With r2SCAN, we obtain for SrCa2Ga2Al2 (R-3m) an interband imaginary permittivity ε″ at 0.5 eV of 9.7, an interband imaginary permittivity ε″ at 0.75 eV of 8.1, an interband imaginary permittivity ε″ at 1 eV of 9.2, an interband imaginary permittivity ε″ at 1.25 eV of 8.8, an interband imaginary permittivity ε″ at 1.5 eV of 9.9 and an interband imaginary permittivity ε″ at 2 eV of 39.